Simulation summary

formula & space group & method & remark & mixing energy relative to Pb$_6$STe$_5$ and Pb$_6$SSe$_5$ in the C2/m structure [meV per atom] \\
\hline
Pb$_6$STe$_2$Se$_3$ & C2/m & r2SCANh & doubtful: it includes the strain energy of another functional's geometry & 4.546 \\
Pb6STeSe4 & #8 & DFT-r2SCAN & - & 4.675 \\
Pb$_6$STe$_4$Se & Cm & DFT-PBEsol & - & 3.065 \\